Task: estimate the r2SCAN+rVV10 result for CrPS (Pmn21, #31).
Answer: crystallographic density Dx 3.86 g/cm3, formation energy with respect to competing phases 85 meV/atom and cohesive energy (E_coh) 4.13 eV/atom

Task: estimate the r2SCAN result for Ir2MoGa (I4/mmm, #139).
Answer: crystallographic density Dx 15.68 g/cm3, cohesive energy (E_coh) 5.94 eV/atom and density of states at the Fermi level 0.64 per eV per atom

Task: estimate the r2SCAN+rVV10 result for BiSbCl4 (P21, #4).
Answer: crystallographic density Dx 4.44 g/cm3 and cohesive energy (E_coh) 2.70 eV/atom

Task: estimate the r2SCAN+rVV10 result for TaGe2 (I4/mmm, #139).
Answer: crystallographic density Dx 11.32 g/cm3, formation energy with respect to competing phases 51 meV/atom, cohesive energy (E_coh) 5.67 eV/atom and density of states at the Fermi level 0.25 per eV per atom
Measurements on TaGe2 (CrSi2 type, P6222) find a density of 11.392 g/cm³ (X-ray density).

Q: What does r2SCAN give for KTi2Ni3Sb3 (P3m1, #156)?
A: The crystallographic density Dx is 5.98 g/cm3, the formation energy with respect to competing phases is 80 meV/atom, the cohesive energy (E_coh) is 4.06 eV/atom and the density of states at the Fermi level is 0.55 per eV per atom.

Q: What does r2SCAN give for PdP2 (I-42d, #122)?
A: The crystallographic density Dx is 5.55 g/cm3, the formation energy with respect to competing phases is 103 meV/atom, the cohesive energy (E_coh) is 4.02 eV/atom and the density of states at the Fermi level is 0.09 per eV per atom.
As measured, PdP2 (C2/c) has a density of 5.638 g/cm³ (x-ray).

Task: estimate the rev-vdW-DF2 result for BeIBr (Pmc21, #26).
Answer: crystallographic density Dx 4.32 g/cm3

Q: What does r2SCAN give for LiMg2TcN4 (Pmn21)?
A: The crystallographic density Dx is 3.48 g/cm3, the formation energy with respect to competing phases is -22 meV/atom and the cohesive energy (E_coh) is 4.50 eV/atom.

Task: estimate the r2SCAN+rVV10 result for Li2Ti3ZnBi3 (P63/mcm, #193).
Answer: crystallographic density Dx 8.00 g/cm3, formation energy with respect to competing phases 81 meV/atom, cohesive energy (E_coh) 3.33 eV/atom and density of states at the Fermi level 0.40 per eV per atom

Task: estimate the r2SCAN+rVV10 result for CsScO2 (Pna21, #33).
Answer: crystallographic density Dx 4.23 g/cm3, formation energy with respect to competing phases -3 meV/atom and cohesive energy (E_coh) 5.64 eV/atom

Task: estimate the r2SCAN+rVV10 result for Sr2SnSe4 (Fd-3m).
Answer: crystallographic density Dx 4.56 g/cm3, formation energy with respect to competing phases 154 meV/atom and cohesive energy (E_coh) 4.00 eV/atom

Task: estimate the r2SCAN result for monoclinic CuF2 (P21/c).
Answer: crystallographic density Dx 4.90 g/cm3, formation energy with respect to competing phases -197 meV/atom and cohesive energy (E_coh) 3.72 eV/atom
In experiments on CuF2 (P21/c), the density is 4.85 g/cm³ and the cohesive energy is 3.55 eV per atom (heats of formation).